{"compound": "clean W(110)", "system": "MoF6 adsorbed on a full inhibitor layer of (dimethylamino)trimethylsilane (bound by SiMe3(NMe2) → SiC5H14N* + ½ H2; 2.0 per nm²), supercell area of 1.48 nm²", "method": "r2SCAN+rVV10", "remark": "not checked against measurements", "molecular adsorption energy, E(surface + molecule) − E(surface) − E(molecule) [eV]": -2.62}
{"compound": "methylated a-SiO2 (SiOCH model) with 2.8 Si-CH3 and 1.4 OH per nm²", "system": "reaction Co(CO)3(NO) → Co(CO)2(NO)* + CO at a full inhibitor layer of (dimethylamino)trimethylsilane (bound by SiMe3(NMe2) + H* → SiC3H9* + C2H7N; 0.7 per nm²), 1.45 nm² slab cell, gas phase at 10 Pa", "method": "transition-state theory on optB88-vdW//r2SCAN+rVV10", "remark": "not checked against measurements; from a constrained structure, not a true saddle; one patch of a glass that a learned potential made; the slab may have a lower form; with estimated vibrations", "log10 of net reaction events per site per second at 150 °C, disregarding competing reactions": -8.0, "log10 of net reaction events per site per second at 250 °C, disregarding competing reactions": -6.4, "log10 of net reaction events per site per second at 350 °C, disregarding competing reactions": -5.3}
{"compound": "clean Cu(100)", "system": "reaction [C6H6N]* + Ru(EtCp)2 → EtCp* + [C6H6N]Ru(EtCp) (Ru(EtCp)2 = bis(ethylcyclopentadienyl)ruthenium) at a full inhibitor layer of aniline (bound by aniline → C6H6N* + ½ H2; 3.9 per nm²), supercell area of 1.01 nm²", "method": "r2SCAN+rVV10", "remark": "not checked against measurements; a surface atom is drawn up, over an unknown barrier", "overall energy change of reaction from isolated reactants to isolated products [eV]": 3.31}
{"compound": "amorphous HfO2 with 6.7 OH/nm²", "system": "tetrakis(dimethylamido)hafnium adsorbed on a full inhibitor layer of benzotriazole (bound by benzotriazole + OH* → C6H4N3* + H2O; 4.2 per nm²), supercell area of 1.19 nm²", "method": "transition-state theory on ωB97M-V//r2SCAN+rVV10", "remark": "not checked against measurements; one patch of a glass that a learned potential made; with estimated vibrations", "Arrhenius E_a for molecular desorption at 250 °C [eV]": 0.87, "base-10 logarithm of the rate constant for desorption of the intact molecule in s⁻¹ at 150 °C": 8.7, "base-10 logarithm of the rate constant for desorption of the intact molecule in s⁻¹ at 250 °C": 10.7, "base-10 logarithm of the rate constant for desorption of the intact molecule in s⁻¹ at 350 °C": 12.0}